At the r²SCAN shifted to the HSE06 gap level, monoclinic RbYSiO4 in P2_1/m shows a direct optical absorption onset E_onset at 1 μm⁻¹ of 6.45 eV, a computed absorption onset relative to the band gap of 0.20 eV, a direct optical absorption onset E_onset at 10 μm⁻¹ of 7.56 eV, a direct absorption coefficient at 589 nm of 0.00 per μm and an ideal solar cell efficiency for a 0.5 μm thick absorber with direct absorption only of 0.0 %. According to HSE06, RbPHSe3 in C2/m has a computed band gap Eg of 1.99 eV. According to r²SCAN, orthorhombic Sr2Pt3Al5 in Ibam has a Fermi-level density of states g(EF) in the presence of SOC of 0.39 per eV per atom. According to r²SCAN, orthorhombic TiRh5 in Cmmm has a formation energy per atom of -0.44 eV per atom. At the r²SCAN+U level, TlBa2PuF8 in I-4m2 shows an avg. Bader charge (Tl) of 0.87 e, an avg. Bader charge (Ba) of 1.73 e, an avg. Bader charge (Pu) of 2.35 e and an avg. Bader charge (F) of -0.83 e. According to r²SCAN+rVV10, LiTl2CuTe2 in Ibam has a c-axis hole effective mass of 0.34 m0, a mh* along a of 0.57 m0 and a b-axis hole mass mh,b of 2.5 m0. According to r²SCAN+rVV10, Sr6Bi2ON in Fm-3m has a Fermi-level density of states g(EF) in the presence of SOC of 0.23 per eV per atom. According to r²SCAN+rVV10, monoclinic C6H6CdCl2N4 in P2_1/c has a K/μ of 3.37, a longitudinal elastic wave velocity (vl) of 3.39 km/s, a transverse speed of sound of 1.56 km/s, a mean sound velocity vm of 1.76 km/s, a Debye temperature θD of 230 K and a minimum lattice thermal conductivity of 0.70 W/mK. According to r²SCAN shifted to the HSE06 gap, Ba2PuTaO6 in C2/m has a 589 nm refractive index along an indicatrix axis inclined at 37° to b of 2.18, a refractive index at 589 nm in a direction 51° from the a axis of 2.27 and an index of refraction at 589 nm for light polarized 38° from the c-axis of 2.30. According to r²SCAN+rVV10, triclinic C26H24Br2CoN4O8 in P-1 has a magnetic polarization J of 0.052 T. According to r²SCAN+rVV10, rhombohedral antimony arsenide in R3m has a mean Bader basin volume V_Bader of Sb of 26.4 Å^3 and a mean Bader basin volume V_Bader of As of 25.3 Å^3. According to r²SCAN+U, orthorhombic RbMgCrF6 in Imma has a magnetic polarization J of 0.26 T. At the r²SCAN+U+rVV10 level, triclinic NaPbCu2Cl6 in P1 shows a computed band gap Eg of 0.00 eV. According to r²SCAN, tetragonal Fr2AgCuF6 in I4/mmm has a magnitude of the spin contribution to the copper magnetic moment in the presence of SOC of 1.10 μB. According to r²SCAN + spin-orbit coupling, ZnAl2Se4 in I-4 has a VB split-off energy of 0.37 eV, an energy separation of the spin-split valence bands of 0.00 meV and a spin splitting ΔCB of 0.00 meV. According to r²SCAN, Ti2Pd2Au in Cmcm has a product of resistivity and electron mean free path along the least favourable axis of 20.2 ×10⁻¹⁶ Ω m². At the r²SCAN level, Nb11Ru in Immm (remark: metallic, and in good metals electrons carry most of the heat) shows a K/μ of 5.11, a longitudinal elastic wave velocity (vl) of 5.15 km/s, a transverse speed of sound of 2.03 km/s, a mean sound velocity vm of 2.30 km/s, a Debye temperature θD of 264 K and a minimum lattice thermal conductivity of 0.76 W/mK. According to r²SCAN, orthorhombic Sr2PdAuGa4 in Amm2 has a R at λ = 450 nm of 50 %, a R at λ = 550 nm of 45 %, a R at λ = 633 nm of 57 % and a R at λ = 650 nm of 60 %. According to r²SCAN+U+rVV10, triclinic manganese hydrazinium sulfate in P-1 has a stiffness coefficient c24 of -4.7 GPa, a stiffness coefficient c25 of 3.0 GPa, a stiffness coefficient c26 of 6.0 GPa, a stiffness coefficient c34 of -5.6 GPa, a stiffness coefficient c35 of -0.1 GPa and a stiffness coefficient c36 of -4.3 GPa. At the r²SCAN level, orthorhombic VMoB2 in Pmc2_1 shows a cell volume per atom of 9.7 Å^3/atom. According to r²SCAN, tetragonal TmBi2O4I in P4/mmm has a shear modulus G of 43.4 GPa, a tensile modulus of 109 GPa, a lateral contraction ratio ν of 0.26, a crystal density of 8.88 g/cm3, a bulk modulus of 68.4 GPa and a universal elastic anisotropy index of 1.3. At the r²SCAN level, monoclinic Ba2EuNbO6 in C2/c shows a mean Bader basin volume V_Bader of Ba of 23.2 Å^3, a mean Bader basin volume V_Bader of Eu of 14.5 Å^3, a mean Bader basin volume V_Bader of Nb of 8.8 Å^3 and a mean Bader basin volume V_Bader of O of 14.2 Å^3. At the r²SCAN level, monoclinic Ag3Cd2RuO6 in C2/m shows an effective electron mass at 20° to the [101] direction of 1.2 m0, an effective electron mass at 12° to the [10−1] direction of 1.6 m0 and a me* along b of 2.6 m0. At the r²SCAN level, orthorhombic molybdenum monoboride shows a B–B nearest-neighbor distance of 1.85 Å and a shortest Mo–B distance of 2.32 Å.